Calculated properties

NbRuFe4 in F-43m by PBEsol -> energy of formation -0.1 eV/atom
SnSi5C6 in No. 157 by PBEsol -> elastic constant C13 61.50 GPa, elastic constant C33 497.0 GPa, elastic constant C44 132.3 GPa, Poisson's ratio (Hill average) 0.189, Vickers hardness (empirical estimate) 24.39 GPa, longitudinal speed of sound in a polycrystal 10.11 km/s
HfZr2S2Se2Te2 in No. 8, +2.4% equibiaxial strain in (001), other strain components zero by rVV10 -> calculated band gap 0.0 eV
Nb3W2Mo4 in No. 164 by HSE06 (remark: doubtful) -> density of states within about 0.2 eV of the Fermi level 0.419 states/eV per atom
TaNb2SiC4 in No. 156, pressurized to 4.5 GPa by r²SCAN -> density of states within about 0.2 eV of the Fermi level 0.396 states/eV per atom
Eu2Cu2SiGe in No. 187, at the lattice parameters of Ca2Cu2SiGe by SevenNet-0 (machine-learned potential) (remark: without LO-TO splitting) -> top optical phonon 285 cm-1
AsFCl2 in Cm, at 1.5 GPa by DD-RSH-CAM -> calculated band gap 5.5 eV
SrNb2Si2C in No. 123 by PBEsol -> lowest optical phonon at the zone centre (negative if imaginary) 130.8 cm⁻¹
TiF in No. 166, +2% equibiaxial strain in (0001) by HSE06+D3(BJ) -> energy relative to the unstrained cell 9.602 meV/atom, mean in-plane stress, positive in tension 6.030 GPa
CsAlS2 in Ama2 by r²SCAN -> calculated band gap 3.8 eV
chalcopyrite CuBS2, +4.5% uniaxial strain parallel to [001] by PBEsol+D3 -> volume 14 Å³/atom
Ga4N2PAs in No. 160, at the lattice parameters of Al4N2PAs by MACE-MPA-0 (machine-learned potential) -> lowest optical phonon at the zone centre (negative if imaginary) 46.50 cm⁻¹